* 3C-silicon carbide (space group F-43m), point defect Zr(Si), neutral, 1e20 defects/cm³: PBEsol (partly with r²SCAN force constants) + T-matrix and Boltzmann transport (remark: the same calculation in r2SCAN missed its lab check; may not be converged in the phonon mesh; from a small supercell, whose images affect the defect strongly) κ_lat(200 K) 260 W m⁻¹ K⁻¹, κ_lat(400 K) 153 W m⁻¹ K⁻¹, κ_lat(600 K) 109 W m⁻¹ K⁻¹